## BaRh2Bi2 (#11), (10-3)-oriented surface
r2SCAN+rVV10 results
WF: 3.7 eV

## Sr5NiCu4 (#63), (041)-oriented surface, NSP calculation
DFT (r2SCAN) results
WF: 2.4 eV

## Ni2B (Cmce), (210) surface, no spin
DFT (r2SCAN) results
WF: 5.0 eV

## Co2Ge (Pnma), (001) surface
DFT (r2SCAN) results
WF: 4.6 eV

## LiBaCu (#129), (001)-oriented surface
DFT (r2SCAN) results
WF: 2.3 eV

## NbIr2 (P4/mcc), (001) surface
r2SCAN+rVV10 results
WF: 4.8 eV

## Pr2NiSb2 (#122), (105)-oriented surface, NSP calculation
r2SCAN+rVV10 results
WF: 3.7 eV

## MnSi2 (#123), (102)-oriented surface
DFT (r2SCAN) results
WF: 4.6 eV